{"compound": "N2ReTa", "space_group": "P-6m2", "method": "PBEsol", "net moment [μB/atom]": 0.00}
{"compound": "FeRuSiTi", "space_group": "P4/nmm", "method": "r2SCAN", "net moment [μB/atom]": 0.00}
{"compound": "ZrAgIn", "space_group": "F-43m", "method": "r2SCAN", "net moment [μB/atom]": 0.00}
{"compound": "WMo3Se8", "space_group": "P-6m2", "method": "r2SCAN+rVV10", "net moment [μB/atom]": 0.00}
{"compound": "B6Be12Ge", "space_group": "P1", "method": "r2SCAN", "net moment [μB/atom]": 0.00}
{"compound": "CaCoIn4", "space_group": "Pmma", "method": "r2SCAN", "remark": "the magnetic order is undecided", "net moment [μB/atom]": 0.00}
{"compound": "LiS2V", "space_group": "R3m", "method": "r2SCAN", "net moment [μB/atom]": 0.00}
{"compound": "C4HfNNb4", "space_group": "I4/mmm", "method": "r2SCAN", "net moment [μB/atom]": 0.00}
{"compound": "Al2GeO5", "space_group": "Cmcm", "method": "r2SCAN", "net moment [μB/atom]": 0.00}
{"compound": "Br2ClSc", "space_group": "Immm", "method": "r2SCAN+rVV10", "net moment [μB/atom]": 0.00}
{"compound": "SrLaRhTiO6", "space_group": "P21", "method": "revTPSS", "net moment [μB/atom]": 0.00}
{"compound": "In4Li3Pt4Ti3V", "space_group": "R3m", "method": "r2SCAN+rVV10", "net moment [μB/atom]": 0.00}
{"compound": "Cu3Ge15O26", "space_group": "P1", "method": "r2SCAN", "net moment [μB/atom]": 0.00}
{"compound": "ZrTa3NbN6", "space_group": "P6322", "method": "r2SCAN", "net moment [μB/atom]": 0.00}
{"compound": "O2Os", "space_group": "Pbcn", "method": "r2SCAN", "net moment [μB/atom]": 0.00}
{"compound": "AuGaHgI2Te2", "space_group": "P2_1", "method": "r2SCAN+rVV10", "net moment [μB/atom]": 0.00}
{"compound": "B4Os5Pt", "space_group": "P-6m2", "method": "r2SCAN", "net moment [μB/atom]": 0.00}
{"compound": "C14 Be2W", "method": "r2SCAN", "net moment [μB/atom]": 0.00}
{"compound": "Ti3Ru3AsP2", "space_group": "P-62c", "method": "r2SCAN+rVV10", "net moment [μB/atom]": 0.00}
{"compound": "Al3Li4NbO8", "space_group": "R3m", "method": "r2SCAN", "net moment [μB/atom]": 0.00}
{"compound": "LaNb7O19", "space_group": "P321", "method": "r2SCAN", "net moment [μB/atom]": 0.00}
{"compound": "AgAlBeSe4Zn", "space_group": "I-4", "method": "HSE06", "net moment [μB/atom]": 0.00}
{"compound": "GaLiPt", "space_group": "P6_3/mmc", "method": "r2SCAN", "net moment [μB/atom]": 0.00}
{"compound": "LaNaPb2Se5Sn", "space_group": "Cm", "method": "r2SCAN", "net moment [μB/atom]": 0.00}